crystal; theory; calculated minimum vertical band gap [eV]
half-Heusler BiCoZr; r²SCANh; 2.509